Calculated properties

Q: What does r2SCAN give for Ge solute at the Σ9(221)[1-10] STGB in bcc Mo (one solute atom per 0.89 nm²) (remark: not checked against measurements)?
A: The free surface segregation energy E_seg (bulk Mo substitutional reference, most stable site on either fracture surface, exothermic negative) is -2.12 eV.

Q: What does r2SCAN give for Ga at the Mo/TiN coincidence phase boundary, (110) plane of Mo against the N-terminated (111) plane of TiN (one solute atom per 0.98 nm², matched at 14:13 surface cells, rotated by 0.8°, TiN strained by 0.2% and -2.7%) (remark: not checked against measurements; an idealized interface, with no sites tried inside the TiN; the fracture surfaces are metastable)?
A: The surface segregation energy E_seg^surf relative to substitution in bulk Mo, solute on the Mo fracture surface (negative if bound) is -1.57 eV.

Task: estimate the r2SCAN result for Ru at the Mo/TaN coincidence phase boundary, (110) plane of Mo against the N-terminated (0001) plane of WC-type TaN (one solute atom per 1.05 nm², matched at 15:14 surface cells, rotated by 0.4°, TaN strained by 1.4% and -0.7%) (remark: not checked against measurements; an idealized interface, with no sites tried inside the TaN; the fracture surfaces are metastable).
Answer: ΔE_seg (free surface) for a solute moving from a bulk Mo substitutional site onto the TaN fracture surface, negative if bound 0.23 eV